Q: What does HSE give for Vac_Si⁰ in OSiY [R-3m, rhombohedral] (relative to the pure elements, supercell of 24 atoms) (remark: doubtful: it includes the strain energy of another functional's geometry)?
A: The formation energy is 2.44 eV.

Q: What does HSE give for a neutral Se-on-Te antisite (site 3 of 3) in Sr6SeTe5 [C2/m] (36-atom cell, from the pure elements) (remark: doubtful: it includes the strain energy of another functional's geometry)?
A: The formation energy is -0.49 eV.

Task: estimate the HSE result for a (001) thin film of MoTa (thickness ≈ 11 Å, indexed as {110} in the underlying cubic cell, Nb substituted for the outermost Ta).
Answer: computed band gap E_g 0.00 eV

Q: What does HSE03 give for Si substituting for Al in Pt3Al [I4/mcm] (1 in 8)?
A: The density of states within about 0.4 eV of the Fermi energy is 0.405 states/eV per atom.

Task: estimate the HSE result for the (110) surface plane of HfS [I41md, tetragonal] (13.1-Å-thick slab).
Answer: ionization potential (IP) 2.96 eV

Q: What does r²SCAN give for the (110) surface plane of CoH6Rb3 [Fm-3m, cubic] (8.9-Å-thick slab)?
A: The E_vac − E_CBM is 1.46 eV.

Task: estimate the HSE result for Lu substituting for La in La2Sn2O7 [Fd-3m] (1 in 8).
Answer: substitutional energy 0.17 eV

Task: estimate the r²SCAN result for BrCl5Rb2Zr [I4mm, tetragonal].
Answer: ΔE_f -2.22 eV atom⁻¹

Task: estimate the r²SCAN result for AuNb10Pt [P-1, triclinic].
Answer: D_calc 10.32 g/cm^3, avg. NN distance r_NN 2.820 Å, lattice parameter a 5.388 Å, lattice constant b 6.844 Å, c 7.039 Å and mean Pt–neighbor distance (14 nearest neighbors) 3.034 Å

Q: What does PET-OMat-S (machine-learned potential) give for Vac_Zn⁰ (site 2 of 2) in CdMg3S6Zn2 [R3m, rhombohedral] (relative to the pure elements, supercell of 48 atoms)?
A: The formation energy is 3.70 eV.

Task: estimate the DFT-LDA result for CaSn2 [R-3m, rhombohedral] (remark: doubtful: it includes the strain energy of another functional's geometry).
Answer: ΔE_f -0.54 eV atom⁻¹

Q: What does mBJ give for AlInN2O2Zn2 [Pc, monoclinic]?
A: The onset energy of strong light absorption (abs. coeff. 10/μm) is 3.825 eV, the optical reflectivity at a wavelength of 589 nm is 12.38 %, the n at 589 nm is 2.086, the extinction coefficient k at 589 nm is 0.001, the n at 193 nm is 2.179 and the extinction coefficient k at 193 nm is 0.614.